DFT results

Mo2Cr3C2 in C2/m / PBEsol / formation enthalpy: -0.1 eV/atom
SrMgAl3Si in P3m1 / WC (remark: doubtful: it includes the strain energy of another functional's geometry) / formation enthalpy: -0.2 eV/atom